Calculations on a (101)-oriented Zn4Rh5Si surface (space group #123) (11.6 Å thick film) with DFT (r2SCAN) yield a density of states within about 0.2 eV of the Fermi level of 0.482 states/eV per atom.
With DFT (r2SCAN), we obtain for a (10-11)-oriented Ga2Fe3 surface (space group #166) (16.7 Å thick film) a surface energy of 1.6 J/m2.